Compound & Space group & System & Functional & Remark & Result \\
\hline
amorphous SiO2 between TiN(001) electrodes with 1.7 more O per nm² & - & N atom (bonded to 6 Ti at 2.06 to 2.19 Å; 2.0 Å from the defect's centre; 4.2 Å into the electrode from the electrode's other outer plane) at interstitial H (3.2 Å into the electrode from the electrode's outer plane) in a stack & PBEsol ΔSCF on r2SCAN geometries & atoms' shifts narrowly missed their lab check; one small model of the interface & N 1s core-level shift relative to the same atom in the defect-free structure -0.13 eV; initial-state component of the N 1s CLS vs. the same atom in the defect-free cell -0.04 eV; final-state (screening) contribution to the N 1s binding energy shift relative to the same atom in the defect-free structure -0.09 eV \\
pristine tungsten (110) substrate & - & N atom (in C8H21N2Si; bonded to 2 C and Si, and to W of the surface) of reacted SiH2(NEt2)2 (split into C8H21N2Si (on W) and H (on W)), surface coverage 0.67 nm⁻² & RPBE ΔSCF on r2SCAN+rVV10 geometries & not checked against measurements; other products may be lower & core-level N 1s binding-energy shift (relative to N bonded to 2 C and Si in gaseous SiH2(NEt2)2, after adding the adsorbate-free surface's work function) 0.23 eV \\
HfZrO4 & Pc & N on O's site next to Y on Hf's site, polar orthorhombic phase, Hf and Zr in alternate (001) planes, charge 0, on the O site with 2 Zr at 2.04 to 2.16 Å and 1 Hf at 2.13 Å, atom: N with 1 O at 1.54 Å, 2 Zr at 2.14 to 2.15 Å, 1 Y at 2.40 Å and 1 Hf at 2.84 Å, part of the defect & r2SCAN ΔSCF & such values missed their lab check & N 1s core-level binding energy shift relative to substitutional N on the O site in charge state -1 2.42 eV; N 1s initial-state CLS vs. N_O (q = -1) 2.14 eV; N 1s XPS shift due to final-state effects (referenced to nitrogen substituting for oxygen in the -1 charge state) 0.28 eV \\
hydroxylated hexagonal La2O3(0001), with 10.0 OH per nm² & - & N atom (bonded to 2 C, and to La of the surface) of intact adsorbed pyridine, coverage 0.83 per nm² & HSE06 ΔSCF on r2SCAN+rVV10 geometries & not checked against measurements; one of several forms of this termination; the surface is metastable, as it has a lower form; a little less sure, as it converged slowly & N 1s chemical shift relative to N bonded to 2 C in gas-phase C5H5N -0.78 eV \\
Si3N4 on the polar faces of GaN & - & N atom (bonded to 1 H at 1.02 Å and 2 Si at 1.71 to 1.75 Å; 3.2 Å from the defect's centre; 2.2 Å into the amorphous Si3N4 from the interface at the N face (000-1) of GaN) at an N vacancy (charge +3; 5.3 Å into the amorphous Si3N4 from the interface at the N face (000-1) of GaN) in a stack & HSE06 ΔSCF & atoms' shifts narrowly missed their lab check; one small model of the interface; includes a wider rearrangement of the stack & N 1s core-level shift relative to the same atom in the defect-free structure 0.54 eV \\
AlN(10-10), with one NH2 on each top Al and one H on each top N & - & N atom (in C9H17N2Zr; bonded to 2 C and Zr; accepting an H bond from N; one of 2 alike) of the adsorbed product of the step N-H* + ZrCp(NMe2)3 → N-Zr(C5H5)(NMe2)2* + HNMe2, coverage 1.08 per nm² & PBEsol ΔSCF on r2SCAN+rVV10 geometries & not checked against measurements; the product may have lower forms & ΔE$_{B}$(N 1s) referenced to the mean of 3 N atoms bonded to 2 C and Zr in gas-phase CpZr(NMe2)3 -1.57 eV \\
SiO$_{2}$/Al$_{0.25}$Ga$_{0.75}$N structure with polar interfaces & - & N atom (bonded to 1 Al at 1.79 Å and 3 Ga at 1.88 to 2.24 Å; 2.2 Å from the defect's centre; 1.5 Å into the Al0.25Ga0.75N from the interface at the metal face (0001) of Al0.25Ga0.75N) at a Ga dangling bond (backed by three N) (charge -1; 0.2 Å into the Al0.25Ga0.75N from the interface at the metal face (0001) of Al0.25Ga0.75N) in a stack & PBEsol ΔSCF on HSE06 geometries & atoms' shifts narrowly missed their lab check; one small model of the interface & N 1s core-level shift relative to the same atom in the defect-free structure -1.16 eV; initial-state component of the N 1s CLS vs. the same atom in the defect-free cell -1.00 eV; final-state (screening) contribution to the N 1s binding energy shift relative to the same atom in the defect-free structure -0.16 eV \\
Si(100)-(2×1) with the dangling bond of every dimer atom saturated by one H & - & N atom (in C4H12N2Sb; bonded to 2 C and Sb; one of 2 alike) of the adsorbed product of the step Si-H* + Sb(NMe2)3 → Si-Sb(NMe2)2* + HNMe2, surface coverage 0.85 nm⁻² & r2SCAN ΔSCF on r2SCAN+rVV10 geometries & not checked against measurements; the product may have lower forms; less sure, as electrons probably drifted into a level that the hole pulls down & core-level N 1s binding-energy shift (relative to N bonded to 2 C and Sb in gaseous Sb(NMe2)3) -0.90 eV; final-state (screening) part of the N 1s shift (relative to N bonded to 2 C and Sb in gaseous Sb(NMe2)3) -1.36 eV \\
NH-terminated TiN(111) (1 ML of NH on the sites of the next N layer) & - & N atom (in C6H18N3Zr; bonded to 2 C and Zr; accepting an H bond from N; one of 3 alike) of the adsorbed product of the step N-H* + Zr(NMe2)4 → N-Zr(NMe2)3* + HNMe2, surface coverage 1.08 nm⁻² & PBEsol ΔSCF on r2SCAN+rVV10 geometries & not checked against measurements; an idealized termination; the product may have lower forms; the hole is probably overscreened in this small cell & N 1s BE shift (adsorbate-free surface WF added, ref. N bonded to 2 C and Zr in TDMAZ gas) -2.34 eV \\
amorphous HfO$_{2}$ surface with OH at an areal density of 6.7 nm⁻² & - & N atom (bonded to 2 C and Al, and to Hf of the surface) of intact adsorbed Al(NMe2)3, surface coverage 0.84 nm⁻² & PBEsol ΔSCF on r2SCAN+rVV10 geometries & not checked against measurements; one small patch, and a learned potential made the glass; at best metastable, as a reacted form is lower & N 1s BE shift referenced to N with 2 C and one Al as bonded neighbours in Al(NMe2)3 vapour -0.63 eV \\
Si$_{0.5}$Ge$_{0.5}$(100) with every Si–Ge dimer saturated by OH (on Si) and H (on Ge), adjacent dimers in a row oppositely oriented & - & N atom (in C8H26N4Sn; bonded to H, 2 C and Sn; donating an H bond to O; N-C 1.46 Å, N-Sn 2.30 Å) of reacted Sn(NMe2)4 (turned into C8H26N4Sn (with H2 from the slab, on Ge)), surface coverage 0.82 nm⁻² & r2SCAN ΔSCF on r2SCAN+rVV10 geometries & not checked against measurements; one random arrangement of the alloy; other products may be lower & nitrogen 1s binding energy minus that of nitrogen bonded to 2 carbon atoms and one tin atom in gaseous Sn(NMe2)4 0.47 eV; N 1s core-electron binding-energy shift excluding final-state relaxation, relative to N coordinated by 2 C and Sn in gas-phase Sn(NMe₂)₄ 1.57 eV; final-state (screening) part of the N 1s shift relative to N bonded to 2 C and Sn in gaseous Sn(NMe2)4 -1.10 eV \\
pristine (-111) facet of m-ZrO$_{2}$ & - & N atom (bonded to H, C and Si, and to Zr of the surface; donating an H bond to O) of intact adsorbed SiH2(NHtBu)2, surface coverage 0.75 nm⁻² & PBEsol ΔSCF on r2SCAN+rVV10 geometries & not checked against measurements & core-level N 1s binding-energy shift (relative to N bonded to H, C and Si in gaseous SiH2(NHtBu)2) -0.40 eV \\
pristine molybdenum (110) substrate & - & N atom (bonded to 2 C and Zr, and to Mo of the surface; one of 3 alike) of intact adsorbed ZrCp(NMe2)3, surface coverage 0.89 nm⁻² & r2SCAN ΔSCF on r2SCAN+rVV10 geometries & not checked against measurements & core-level N 1s binding-energy shift (relative to N bonded to 2 C and Zr in gaseous ZrCp(NMe2)3, a mean over 3 such atoms, after adding the adsorbate-free surface's work function) 0.66 eV; initial-state part of the N 1s shift (relative to N bonded to 2 C and Zr in gaseous ZrCp(NMe2)3, a mean over 3 such atoms, after adding the adsorbate-free surface's work function) 2.77 eV; final-state (screening) part of the N 1s shift (relative to N bonded to 2 C and Zr in gaseous ZrCp(NMe2)3, a mean over 3 such atoms, after adding the adsorbate-free surface's work function) -2.11 eV \\
bare Al(111) & - & N atom (bonded to 2 H and N) of intact adsorbed N2H4, coverage 0.91 per nm² & r2SCAN ΔSCF on r2SCAN+rVV10 geometries & not checked against measurements & N 1s binding energy shift with respect to N bound to 2 H and another N in gaseous N$_{2}$H$_{4}$ (adsorbate-free surface's work function added) -1.58 eV; initial-state term of ΔE$_{B}$(N 1s) relative to N bonded to 2 H and N in gaseous N$_{2}$H$_{4}$ (adsorbate-free work function φ added to the surface E$_{B}$) 1.57 eV; N 1s binding-energy shift due to final-state screening (relative to N with bonds to 2 H and N in N$_{2}$H$_{4}$ vapour, after adding the adsorbate-free surface's work function) -3.15 eV \\
clean RuAl(110) & - & N atom (in C8H24N4Ta; bonded to 2 C and Ta; N-C 1.45 to 1.46 Å, N-Ta 2.01 Å) of reacted Ta(NMe2)5 (split into C8H24N4Ta (on Al and Ru), C2H5N (on Al and Ru) and H (on Ru)), surface coverage 1.00 nm⁻² & RPBE ΔSCF on r2SCAN+rVV10 geometries & not checked against measurements; other products may be lower & core-level N 1s binding-energy shift (relative to N bonded to 2 C and Ta in gaseous Ta(NMe2)5, a mean over 5 such atoms, after adding the adsorbate-free surface's work function) 0.13 eV \\
pristine p(2×2)-reconstructed Ge(100) with buckled dimers & - & N atom (bonded to 2 C and Hf, and to Ge of the surface; one of 2 alike) of intact adsorbed Hf(NMe2)4, surface coverage 0.78 nm⁻² & PBEsol ΔSCF on r2SCAN+rVV10 geometries & not checked against measurements & N 1s core-electron binding energy shift (ΔCEBE) relative to N coordinated by 2 C and one Hf in the free TDMAH molecule 0.69 eV \\